Computed values

formula; symmetry; case; method; remark; result
CdPb5Se6; #12; -; DFT (r2SCAN); -; harmonic mean of the directional hole effective masses 0.467 m₀
Au2In3PtY3(10-10) surface; #189; film thickness 6.6 Å; r2SCAN+SOC; doubtful; mean density of states in a window of roughly ±0.2 eV centred on E_F 0.966 states/eV per atom